DFT results

ZnAl3 (#221), (211) surface by DFT-r2SCAN → surface formation energy 0.96 J/m2
Nb3Al2N (#213), (221) surface by DFT-r2SCAN → surface formation energy 2.25 J/m2